Computed values

crystal  system  method  remark  result
monolayer BN on a polar monolayer of α-In2Se3-type Ga2Se3  √7×√7 on √3×√3 cells, rotated by 11°, the polar layer strained to fit  r2SCAN+rVV10  not checked against measurements  biaxial strain of the α-In2Se3-type Ga2Se3 layer 1.04 %; magnitude of the electrostatic potential step across a lone α-In2Se3-type Ga2Se3 layer on this lattice 1.253 V; in-plane strain εxx = εyy of the BN layer 0.00 %
single-layer ZrSe2 stacked on polar single-layer Ga2Se3 with the α-In2Se3 structure  1×1 on 1×1 cells, the polar layer strained to fit  r2SCAN+rVV10  not checked against measurements  biaxial strain of the α-In2Se3-type Ga2Se3 layer 0.40 %; in-plane strain εxx = εyy of the ZrSe2 layer 0.00 %